Simulation summary

1. NdNiGa (space group Pnma): r2SCAN meta-GGA rigidity modulus 32 GPa, Young's modulus E 85 GPa
2. tetragonal GdMnO<sub>4</sub> (space group I4<sub>1</sub>/amd): HSE06 hybrid DFT calculated band-gap energy 3.19 eV